crystal, symmetry, case, theory, remark, result
monoclinic titanium tin carbide Ti3SnC, "C2/m, #12", "vanadium substitutional on Ti (site 2 of 2), 1 out of 18", PBEsol, -, density of states within about 0.4 eV of the Fermi level 0.980 states/eV per atom
NbVF6, Fm-3m, "Hf substituting for Nb, 1 in 4", r2SCAN, not the ground state, lattice constant a 8.065 Å; mean distance from the doped site to its 6 nearest neighbours 1.994 Å; change in volume per atom 0.877 %
Mg2CdHgTe4, P3m1, -, PET-OMAD-S (machine-learned potential), -, bulk modulus 38 GPa
orthorhombic ordered VMoGe1.5Si2.5, "Amm2, #38", "Ti substitutional on vanadium (next to 3 Ge and 7 Si), 1 out of 6", LDA, doubtful: it includes the strain energy of another functional's geometry, substitution energy -0.20 eV
(10-11)-oriented rhombohedral V-Co compound V7Co6 surface, "R-3m, #166", d_slab = 4.0 Å, LDA, doubtful: it includes the strain energy of another functional's geometry, surface energy 3.44 J/m²
trigonal titanium niobium aluminum carbide Ti5NbAl2C4, "P3m1, #156", "neutral Al-on-Ti antisite defect (site 3 of 5), supercell size: 48 atoms", HISS, -, density of states within about 0.4 eV of the Fermi level 0.222 states/eV per atom
La3FeAl3Si2, P31m, "neutral Al vacancy, 27-atom cell", PBEsol, -, density of states within about 0.4 eV of the Fermi level 0.571 states/eV per atom; spin polarisation near the Fermi level -3.33 %; net spin moment of the cell 0.308 μB; largest spin moment on one atom 0.678 μB
monoclinic lutetium zirconium oxide Lu2Zr2O7, "C2/m, #12", -, r2SCAN, -, theoretical smallest direct gap 4.821 eV
HgGeSb2, I-42d, "(110) surface, 9.0 Å film", r²SCAN+SOC, -, electron affinity 4.54 eV
marcasite FeS2, Pnnm, "(100) surface, 4.4 Å film", rSCAN, doubtful: it includes the strain energy of another functional's geometry, surface energy 2.06 J/m²
cubic cesium tetrahydroborate (CsBH4), "F-43m, #216", "(001)-oriented surface, d_slab = 14.4 Å", HISS, -, theoretical band gap 7.25 eV
cubic Ti-V-Rh-Ga compound TiVRhGa, "F-43m, #216", "Cu substitutional on Rh, 1 out of 8", r²SCAN+rVV10, -, substitution energy 2.62 eV